## CoAgCu6 (P4/mmm), Fe at the Co position (FeCo), 1 in 4
PBEsol results
lattice constant a: 3.644 Å
lattice constant c: 7.199 Å
mean distance from the doped site to its 12 nearest neighbours: 2.529 Å
change in volume per atom: 0.306 %

## Fe2NiPt4In (Fmmm)
r2SCAN results
net moment: 1.04 μB per atom

## Ca2MgAu3Al4 (P-4m2), neutral Mg on the Al site (MgAl) (site 2 of 3), 30-atom cell, from the pure elements
PET-OMat-S (machine-learned potential) results
defect formation energy: 0.15 eV

## TaRh2Ni (P4/mmm), neutral Rh on the Ta site (RhTa), 32-atom cell
r2SCAN results
density of states within about 0.4 eV of the Fermi level: 0.609 states/eV per atom
spin polarisation near the Fermi level: -35.79 %
net spin moment of the cell: 8.979 μB
largest spin moment on one atom: 1.303 μB

## AgRhF5 (C2/c), neutral F vacancy (site 3 of 3), 28-atom cell
PBEsol results
density of states within about 0.4 eV of the Fermi level: 0.680 states/eV per atom
spin polarisation near the Fermi level: -25.26 %
net spin moment of the cell: 2.648 μB
largest spin moment on one atom: 0.344 μB

## Sn3Si5 (I-42m), In at the Sn position (InSn) (site 2 of 2), 1 in 15
HSE06 results
remark: doubtful: it includes the strain energy of another functional's geometry
substitution energy: 0.75 eV

## CsCl-type PdIn, Al at the In position (AlIn), 1 in 16
PBEsol results
substitution energy: -0.54 eV

## CdPSe2S (C2/m), nanosheet, 2 layers
rVV10 results
ionization potential: 5.83 eV

## IrIn2O6 (001) (P42/mnm), 19.7 Å film
HSE06 results
remark: doubtful: it includes the strain energy of another functional's geometry
surface energy: 1.52 J/m²

## TiPdCuIn (110) (F-43m), 6.7 Å film
LDA results
density of states within about 0.2 eV of the Fermi level: 0.970 states/eV per atom

## Y3AgZn2 (101) (P4/mmm), 13.4 Å film
LDA results
work function: 3.57 eV

## K2FeGeTe4 (I-42m), Cu at the Fe position (CuFe), 1 in 4
LDA results
net spin moment of the cell: 12.99 μB
largest spin moment on one atom: 3.361 μB

## K2AuP (Cmcm)
SCAN results
computed widest gap near the Fermi level: 1.064 eV
computed gap between filled and empty levels: 1.064 eV

## TaMo (110) (P4mm), 9.0 Å film
SG4 results
work function: 4.54 eV

## InSnSb (11-20) (P3m1), 4.3 Å film
HSE06 results
remark: doubtful
computed smallest direct gap: 0.575 eV

## Ti5Ru4Pd (P4/mmm), neutral Ti vacancy defect (VTi) (site 2 of 3), 40-atom cell
r2SCAN results
density of states within about 0.4 eV of the Fermi level: 0.576 states/eV per atom

## VPdS2 (11-20) (P-6m2), 9.2 Å film
LDA results
computed band gap: 0.00 eV

## YHfP2, (11-20) surface slab, about 8 Å thick (on the ordered crystal's own axes)
rev-vdW-DF2+U+SOC results
density of states within about 0.2 eV of the Fermi level: 0.429 states/eV per atom

## Fe3Co (I4/mmm), neutral Fe vacancy defect (VFe) (site 2 of 3), 32-atom cell
r2SCAN results
mean outward shift of the defect site's first shell of neighbours: -0.072 Å
largest shift of a host atom: 0.164 Å

## Ba3ZnNi2O6 (C2)
HSE06 results
energy of formation: -2.03 eV per atom

## Ta2TiC3 (P-3m1), neutral Ta vacancy defect (VTa) (site 2 of 2), 48-atom cell
r2SCAN results
mean outward shift of the defect site's first shell of neighbours: 0.056 Å
largest shift of a host atom: 0.084 Å

## BaSrCd4 (F-43m)
PBEsol results
energy of formation: -0.30 eV per atom

## Sr2GeO4 (I4/mmm)
rSCAN results
volume: 13.0 Å³ per atom

## TiTaNb2N4 (P4mm), neutral Nb on the Ti site (NbTi), 32-atom cell, from the pure elements
r2SCAN+SOC results
defect formation energy: 1.33 eV